First-principles data

## Mg₂Sc₆O (Fm3̄m)
PBEsol results
density of states within about 0.2 eV of the Fermi level: 1.074 states/eV per atom

## Mg₃BN₃ (P4/mmm), (001) in-plane biaxial strain of -2%
r2SCAN results
onset of strong absorption (10 per μm): 3.866 eV
reflectance at 589 nm: 13.40 %
refractive index at 589 nm: 2.146
extinction coefficient at 589 nm: 0.122
refractive index at 193 nm: 2.305
extinction coefficient at 193 nm: 0.674

## Nb₄TiC₄ (I4/m)
MACE-MPA-0 (machine-learned potential) results
elastic constant C44: 120.3 GPa
Poisson's ratio (Hill average): 0.263
longitudinal speed of sound in a polycrystal: 7.860 km/s
transverse speed of sound in a polycrystal: 4.460 km/s
elastic Debye temperature: 640.1 K

## TiCo4Al3 (P4/mmm)
PET-OMat-S (machine-learned potential) results
elastic constant C44: 119.4 GPa
Poisson's ratio (Hill average): 0.306
longitudinal speed of sound in a polycrystal: 6.633 km/s
transverse speed of sound in a polycrystal: 3.505 km/s
elastic Debye temperature: 509.5 K

## ZrIr₃Ge₄ (Pm)
vdW-DF2 results
calculated band gap: 0.00 eV

## MgBi₂O₄ (C2/m)
HISS results
calculated band gap: 3.29 eV

## Pb₂ZrO₂Se₂ (I4/mmm)
HSE06 results
lattice constant a: 4.195 Å
lattice constant c: 16.23 Å
density: 8.087 g/cm³
mean distance to the nearest neighbour: 2.556 Å
shortest distance from Pb to its first shell of neighbours: 3.021 Å
longest distance from Pb to its first shell of neighbours: 3.164 Å

## Zr3GaC (Cmcm)
MACE-MPA-0 (machine-learned potential) results
formation energy: -0.72 eV/atom

## monoclinic BaBiO3 (C2/m), +4.5% uniaxial strain along [001], other dimensions held
PBEsol results
energy relative to the unstrained cell: 19.71 meV/atom
uniaxial stress, positive in tension: 8.446 GPa

## InAlAs2 (P3m1)
GW (G0W0 from r2SCAN) results
calculated band gap: 1.51 eV

## TiNb₂TaC₄ (P2/m), strained +1.2% in shear between [100] and [010]
PBEsol results
density of states within about 0.2 eV of the Fermi level: 0.333 states/eV per atom
energy relative to the unstrained cell: 1.019 meV/atom
shear stress: 2.593 GPa

## BaTi₂O₅ (Pnma), -0.8% axial strain in the [010] direction
rigid-ion Morse (force field) results
energy relative to the unstrained cell: 0.357 meV/atom
uniaxial stress, positive in tension: -1.063 GPa

## Zr₄MnPdP₂ (Pm)
r2SCAN results
remark: doubtful: it includes the strain energy of another functional's geometry
formation energy: -0.92 eV/atom

## Mn₄NiIr₃ (I4/mmm)
PBEsol results
magnetic moment: 1.97 μB/atom

## Ta₇Ni (Im3̄m)
PET-OMat-S (machine-learned potential) results
longitudinal speed of sound in a polycrystal: 3.941 km/s
transverse speed of sound in a polycrystal: 1.585 km/s
elastic Debye temperature: 206.5 K

## MgHg₂ZnS₄ (R3m)
r2SCAN results
volume: 23.5 Å³/atom